DFT results

Crystal  Case  Method  Remark  Sm segregation energy relative to the central layer of the film, negative for favorable segregation [eV per Sm]
a free-standing (101) film of 6 cation layers cut from tetragonal (P42/nmc) Hf0.5Zr0.5O2  indexed on a 3.6 × 3.6 × 5.2 Å cell, Hf and Zr in alternate planes, bare, doped with 2 Sm for Hf and 1 O vacancy per 45 Å² cell, dopants in the second cation layer  LDA on r²SCAN+rVV10 geometries  the same calculation in r2SCAN+rVV10 missed its lab check; the doped film is only metastable with the dopants in the middle; includes a rearrangement of a face with the dopants in the middle  -0.478